Simulation summary

crystal, symmetry, system, theory, relaxation volume difference ΔΩ_rel (pair minus sum of isolated defects) [Å3], greatest distance moved by a host atom [Å], Bader charge on W [e], minimum W-Mo distance [Å], W off-site displacement [Å], Bader charge on O [e]
cubic Mo, #229, "W_Mo + O_i defect complex, 108-site supercell, 1.94 Å apart, sharing no host neighbours, O beside 4 Mo", r2SCAN, 0.3, 0.36, 0.10, 2.58, 0.36, -1.29